| Formula | Symmetry | System | Theory | Remark | Result | experimental value |
|---|---|---|---|---|---|---|
| Te6O11Br2 | Cmcm | neutral O vacancy (site 1 of 4), 38-atom cell | PBE+D4 | - | theoretical widest gap near the Fermi level 1.873 eV; theoretical gap between filled and empty levels 1.873 eV | - |
| BGeLiO<sub>4</sub>(100) surface | I-4 | 11.4 Å thick layer | DFT (LDA) | doubtful: it includes the strain energy of another functional's geometry | surface energy 1.54 J/m2 | - |
| Cu<sub>2</sub>InO<sub>4</sub>Sc | C2/m | - | MACE-MPA-0 (machine-learned potential) | - | bulk modulus 118 GPa | - |
| Co(001) surface | Fd-3m | 7.6 Å thick layer | MEAM (force field) | - | surface energy 2.06 J/m2 | Co (Fm-3m): mean surface energy = 2.282 J/m² (high temperature, near melting point) |